Computed values

bare rhodium (111) substrate, band of the symmetric Rh-N stretch of N bonded to two C and two Rh (mixed with the motion of the slab's own bonds; one mode per cell) at the reacting site after the step SiMe3(NMe2) → SiMe3* + NMe2*, 1.0 nm² per periodic cell / r2SCAN+rVV10 (remark: such values missed their lab check in r2SCAN+rVV10; the product may have lower forms) / vibrational frequency in the harmonic approximation: 315 1/cm / harmonic freq. (deuterated, H → D): 290 1/cm
amorphous In-Ga-Zn oxide (In:Ga:Zn = 3:1:1), O atom (bonded to 3 In and 1 Zn; 2.63 Å from the defect) at an O vacancy holding two H (charge +2; as one H on metal and a hydroxyl; the missing O was bonded to 3 In and 1 Zn; nearest metals In at 2.1 Å, In at 2.2 Å, Zn at 2.7 Å, In at 2.7 Å and Zn at 2.9 Å) / r²SCAN (remark: not checked against measurements; a learned potential made the glass; without the cell's charged background, about 0.2 eV higher per unit of positive charge; with the core hole its sign may differ) / ΔE_B(O 1s, initial state) with respect to the pristine-film O average: 0.40 eV / initial-state chemical shift of the O 1s XPS binding energy from the same atom's defect-free value: -0.13 eV
ruthenium (0001) bearing a complete H adlayer in the fcc positions, surface Ru atom (bonded to 2 H and 9 Ru; level with the adsorbate-free surface's top heavy atom) beside reacted SiH2(NEt2)2 (turned into C8H23N2Si (with H from the slab, on Ru)), 0.63 nm⁻² coverage / r2SCAN+rVV10 (remark: other products may be lower) / minimum Ru–H bond length: 1.85 Å / longest Ru–H bond: 1.87 Å / minimum Ru–Ru bond length: 2.59 Å / d_max(Ru–Ru): 2.72 Å
amorphous InGaZnO_x (In/Ga/Zn molar ratio 2/3/1), O atom (bonded to 1 In and 2 Ga at 1.83 to 2.11 Å), melt-quench model no. 6, without defects / HSE06 on r2SCAN geometries (remark: such values missed their lab check; a learned potential made the glass) / ¹⁷O quadrupolar coupling constant C_Q: 5.11 MHz
the reaction Ru(acac)2(CO)2* → Ru(CH3C(O)CC(CH3)O)(acac)(CO)2* + H* on Al-terminated RuAl(100) precovered with 22.3 Ru per nm², 1.61 nm² cell, acac: acetylacetonate / RPBE//rev-vdW-DF2 (remark: the program warned about an electronic state; the search may have missed a lower arrangement of the layer; the clean surface was searched harder than the layer; it binds differently on the clean surface) / TS energy shift, covered minus clean surface, gas-referenced: -0.27 eV
hydroxylated α-Al2O3(0001) slab with 15.3 bridging OH per nm² of surface, ordered monolayer of the aminosilane C15H35NOSi (O-H* + R-SiMe2(NMe2) → O-SiMe2R* + HNMe2, R = 11-hydroxyundecyl) / optB88-vdW on rev-vdW-DF2 geometries (remark: not checked against measurements; a small difference, which magnifies errors) / grafting energy per additional molecule between grafting densities of 2.04 and 2.56 nm⁻² (negative = favourable): -1.5 eV / grafting energy per additional molecule between grafting densities of 2.56 and 3.41 nm⁻² (negative = favourable): 1.9 eV
tetragonal Al2SbAs (space group P-4m2, No. 115), Li substituting for Al (Li_Al), alloy with ordered site occupancies / DD-RSH-CAM (remark: a further charge may be stable) / max. stable charge state q: 0.00 e / lowest stable charge state q: -2 e
surface step Si3H8* → SiH3SiH2* + SiH3* on Si-terminated tetragonal MoSi2(112) with a preadsorbed (CH3)3CN coverage of 2.4 nm⁻², slab cell with a surface area of 1.65 nm² / harmonic transition-state theory on r2SCAN+rVV10//rev-vdW-DF2 (remark: the same calculation in rev-vdW-DF2 missed its lab check on clean surfaces' barriers; the barrier may be too high, as the path starts above the reactants' lowest state; the layer rearranges into a higher form than its reference, and a lower one may exist; only an estimate, as no saddle converged) / log₁₀ of the forward rate constant k_f (s⁻¹) at 200 °C: -2.8 / log₁₀ of the forward rate constant k_f (s⁻¹) at 300 °C: -0.3 / log₁₀ of the forward rate constant k_f (s⁻¹) at 400 °C: 1.5 / log₁₀(k_−1/s⁻¹), reverse step, per site with θ = 1 for each reacting adsorbate, T = 300 °C: -5.1 / base-10 logarithm of the reaction probability per incident gas molecule at 300 °C, if not blocked by the layer: -13.8
reaction Si3H8* → SiH3SiHSiH3* + H* on Si-terminated IrSi(011) (axes b < a < c) precovered with 2.5 CH2CHCH2 per nm², slab cell with a surface area of 1.57 nm² / rev-vdW-DF2 (remark: this method missed its lab check on clean surfaces' barriers; the layer rearranges into a higher form than its reference, and a lower one may exist) / apparent activation energy relative to the gas-phase reactant: 0.39 eV
β-Si3N4 (0001) facet functionalized with NH2 at 6.0/nm² and NH at 6.0/nm², Co atom (in C2CoNO3; bonded to N and 2 C, and to N of the surface) of the adsorbed product of the step Co(CO)3(NO) → Co(CO)2(NO)* + CO, 0.67 nm⁻² coverage / PBEsol ΔSCF on r2SCAN+rVV10 geometries (remark: not checked against measurements; the product may have lower forms; less sure, as electrons probably drifted into a level that the hole pulls down; less sure for a transition metal in a compound) / Co 2p3/2 CLS (ref. Co bonded to N and 3 C in Co(CO)3(NO) gas): -3.16 eV
Al(CH3)2 adsorbate on Al/Ni-terminated NiAl(110) with a preadsorbed Me-amd density of 3.0 nm⁻², 1.64 nm² cell, Me-amd: N,N'-dimethylacetamidinate / rev-vdW-DF2 / shortest Al-Ni distance (adsorbate Al, surface Ni): 2.42 Å / shortest bond between an Al atom of the adsorbate and an Al atom of the surface: 2.92 Å / longest aluminum-carbon bond length in the adsorbate: 2.02 Å / longest carbon-hydrogen bond length in the adsorbate: 1.11 Å
wurtzite ZnO(0001) carrying 5.6 bridging OH groups per nm², etch step *Zn + *OH + HF(g) + H2O(g) → *Zn-F + H2O(g) + H2O(g) (HF turning OH into H2O, with H2O as the proton's relay), A_cell = 1.08 nm² / r2SCAN+rVV10 (remark: the polar slab has an unscreened field) / slab HOMO energy vs. vacuum before the reaction step: -4.23 eV / energy of the lowest unoccupied state of the initial slab, referenced to vacuum: -2.70 eV